Ca<sub>3</sub>Ga (space group #225)
functional: PBEsol
density: 2.706 g/cm³
mean distance to the nearest neighbour: 3.358 Å
lattice constant a: 7.755 Å
mean distance from the Ca site to its 8 nearest neighbours: 3.358 Å

KLiNb<sub>2</sub>O<sub>6</sub> (space group #146)
functional: PBE
density: 4.169 g/cm³
mean distance to the nearest neighbour: 1.984 Å
lattice constant a: 5.643 Å
lattice constant c: 14.21 Å
mean distance from the K site to its 6 nearest neighbours: 2.770 Å

Ga2ScAlO6 (space group R3), R3 order with 12% unlike pairs
functional: PBEsol
density: 5.165 g/cm³
mean distance to the nearest neighbour: 1.923 Å
lattice constant a: 5.018 Å
lattice constant c: 27.19 Å

TiNbCN (space group #160)
functional: PBEsol
density: 6.782 g/cm³
mean distance to the nearest neighbour: 2.146 Å
lattice constant a: 3.060 Å
lattice constant c: 15.11 Å
mean distance from the Ti site to its 6 nearest neighbours: 2.144 Å

Sr<sub>2</sub>ZrTaO<sub>6</sub> (space group #123)
functional: r2SCAN
density: 6.574 g/cm³
mean distance to the nearest neighbour: 2.193 Å
lattice constant a: 5.791 Å
lattice constant c: 4.093 Å
mean distance from the Sr site to its 12 nearest neighbours: 2.895 Å

LuAl<sub>3</sub>C<sub>3</sub> (space group #194)
functional: r2SCAN
density: 5.721 g/cm³
mean distance to the nearest neighbour: 2.082 Å
lattice constant a: 3.389 Å
lattice constant c: 17.04 Å
mean distance from the Lu site to its 6 nearest neighbours: 2.496 Å

WPtS<sub>2</sub>Se<sub>2</sub> (space group #12)
functional: rVV10
density: 7.800 g/cm³
mean distance to the nearest neighbour: 2.478 Å
lattice constant a: 12.54 Å
lattice constant b: 3.549 Å
lattice constant c: 6.438 Å
β of the conventional cell: 116.8 °

Hf<sub>4</sub>Al<sub>2</sub>CO (space group #164)
functional: PBEsol
density: 10.50 g/cm³
mean distance to the nearest neighbour: 2.409 Å
lattice constant a: 3.191 Å
lattice constant c: 14.28 Å
mean distance from the Hf site to its 3 nearest neighbours: 2.248 Å

Cd<sub>3</sub>HgZnSe<sub>5</sub> (space group #8), Cm-type order, 67% pairs of dissimilar atoms
functional: r2SCAN
density: 5.999 g/cm³
mean distance to the nearest neighbour: 2.567 Å
lattice constant a: 7.401 Å
lattice constant b: 21.38 Å
lattice constant c: 7.407 Å
β of the conventional cell: 109.4 °

MoTi2NbN4 (space group P2/m)
functional: PBEsol
density: 7.269 g/cm³
mean distance to the nearest neighbour: 2.112 Å
lattice constant a: 5.183 Å
lattice constant b: 3.007 Å
lattice constant c: 5.287 Å
β of the conventional cell: 109.2 °

Si<sub>2</sub>CGe (space group #156), at p = 4 GPa
functional: PBEsol
density: 4.225 g/cm³
mean distance to the nearest neighbour: 2.083 Å
shortest distance from C to its first shell of neighbours: 1.824 Å
longest distance from C to its first shell of neighbours: 1.958 Å
change in volume: -6.931 %

BaPd2P2 (space group I4/mmm), started as C2/m
functional: PBEsol
density: 7.320 g/cm³
mean distance to the nearest neighbour: 2.635 Å
lattice constant a: 4.348 Å
lattice constant c: 19.78 Å
shortest distance from Pd to another atom: 2.421 Å

BaSrZrSnO6 (space group F-43m)
functional: PBE
density: 6.104 g/cm³
mean distance to the nearest neighbour: 2.251 Å
lattice constant a: 8.328 Å
mean distance from the Sr site to its 12 nearest neighbours: 2.945 Å

NbSbI (space group #187)
functional: rev-vdW-DF2
density: 7.423 g/cm³
mean distance to the nearest neighbour: 2.856 Å
lattice constant a: 3.468 Å
lattice constant c: 14.67 Å
mean distance from the Sb site to its 4 nearest neighbours: 3.027 Å

La2ScInO6 (space group Fm-3m)
functional: r2SCAN
density: 6.440 g/cm³
mean distance to the nearest neighbour: 2.202 Å
lattice constant a: 8.195 Å
mean distance from the In site to its 6 nearest neighbours: 2.076 Å

PtWS<sub>4</sub> (space group #10)
functional: rev-vdW-DF2
density: 7.425 g/cm³
mean distance to the nearest neighbour: 2.411 Å
lattice constant a: 5.336 Å
lattice constant b: 3.410 Å
lattice constant c: 6.236 Å
β of the conventional cell: 91.66 °

B2NSb (space group P-6m2)
functional: rev-vdW-DF2
density: 4.162 g/cm³
mean distance to the nearest neighbour: 1.944 Å
lattice constant a: 3.366 Å
mean distance from the Sb site to its 3 nearest neighbours: 1.944 Å

BaSrZr<sub>2</sub>O<sub>6</sub> (space group #25)
functional: PBEsol
density: 5.833 g/cm³
mean distance to the nearest neighbour: 2.211 Å
lattice constant a: 4.150 Å
lattice constant b: 8.294 Å
lattice constant c: 4.163 Å
mean distance from the Zr site to its 6 nearest neighbours: 2.078 Å

CoCu (space group #74)
functional: PBEsol
density: 9.353 g/cm³
mean distance to the nearest neighbour: 2.478 Å
lattice constant a: 4.992 Å
lattice constant b: 6.930 Å
lattice constant c: 5.028 Å

ZnTe (zinc telluride), (001) plane strained biaxially by +2.4%
functional: PBE
density: 5.316 g/cm³
mean distance to the nearest neighbour: 2.697 Å
shortest distance from Zn to its first shell of neighbours: 2.697 Å
longest distance from Zn to its first shell of neighbours: 2.697 Å
strain normal to the (001) plane: -2.598 %
observed: unstrained ZnTe (cubic, F-43m): density 5.636 g/cm³ (single crystal, 298 K)

SnSiGe<sub>2</sub> (space group #156), P3m1-type order, 75% pairs of dissimilar atoms
functional: PBEsol
density: 4.887 g/cm³
mean distance to the nearest neighbour: 2.496 Å

TaHf5 (space group P-62m)
functional: r2SCAN
density: 13.80 g/cm³
mean distance to the nearest neighbour: 3.064 Å
lattice constant a: 5.459 Å
lattice constant c: 5.004 Å
mean distance from the Ta site to its 12 nearest neighbours: 3.103 Å

Ru<sub>2</sub>CoNiGe<sub>4</sub> (space group #166)
functional: PBEsol
density: 9.705 g/cm³
mean distance to the nearest neighbour: 2.544 Å
lattice constant a: 4.177 Å
lattice constant c: 20.73 Å
mean distance from the Ge site to its first shell of neighbours: 2.681 Å

SnMoSe<sub>4</sub> (space group #187)
functional: PBE+D3(BJ)
density: 6.623 g/cm³
mean distance to the nearest neighbour: 2.643 Å
lattice constant a: 3.511 Å
lattice constant c: 12.46 Å
mean distance from the Sn site to its 6 nearest neighbours: 2.703 Å

SrPb3 (space group Pm-3m)
functional: PBEsol
density: 9.764 g/cm³
mean distance to the nearest neighbour: 3.494 Å
lattice constant a: 4.941 Å
mean distance from the Sr site to its 12 nearest neighbours: 3.494 Å

LaB<sub>12</sub>Sn (space group #123)
functional: PBEsol
density: 4.486 g/cm³
mean distance to the nearest neighbour: 1.864 Å
lattice constant a: 4.151 Å
lattice constant c: 8.321 Å
mean distance from the Sn site to its 24 nearest neighbours: 3.060 Å

GeSiO<sub>4</sub> (space group #143), P3-type order, 50% pairs of dissimilar atoms
functional: PBE
density: 2.660 g/cm³
mean distance to the nearest neighbour: 1.664 Å
lattice constant a: 5.150 Å
lattice constant c: 17.91 Å

Si<sub>2</sub>CO<sub>6</sub> (space group #21)
functional: PBEsol
density: 2.600 g/cm³
mean distance to the nearest neighbour: 1.482 Å
lattice constant a: 4.900 Å
lattice constant b: 8.133 Å
lattice constant c: 5.261 Å
mean distance from the C site to its 4 nearest neighbours: 1.377 Å

Cs<sub>4</sub>SnS<sub>4</sub> (space group #215), under uniaxial strain of -0.75% in the [110] direction
functional: PBE
density: 3.588 g/cm³
mean distance to the nearest neighbour: 2.928 Å
shortest distance from S to its first shell of neighbours: 2.437 Å
longest distance from S to its first shell of neighbours: 2.438 Å
mean transverse strain: 0.244 %

TiCo<sub>2</sub>Be (space group #225), (110) plane strained biaxially by +2.25%
functional: PBEsol
density: 6.732 g/cm³
mean distance to the nearest neighbour: 2.376 Å
shortest distance from Co to its first shell of neighbours: 2.373 Å
longest distance from Co to its first shell of neighbours: 2.448 Å
strain normal to the (110) plane: -1.689 %

BaSrGa<sub>2</sub>As<sub>2</sub> (space group #6)
functional: PBEsol
density: 5.336 g/cm³
mean distance to the nearest neighbour: 2.806 Å
lattice constant a: 5.111 Å
lattice constant b: 4.268 Å
lattice constant c: 7.336 Å
β of the conventional cell: 90.48 °

wurtzite cadmium(II) selenide (space group #186)
functional: r2SCAN
density: 5.492 g/cm³
mean distance to the nearest neighbour: 2.657 Å
lattice constant a: 4.344 Å
lattice constant c: 7.084 Å
mean distance from the Se site to its 4 nearest neighbours: 2.659 Å
observed: density 5.66 g/cm³ (cadmoselite, wurtzite type, X-ray density), a = 4.3, c = 7.02 Å (hexagonal, single crystal)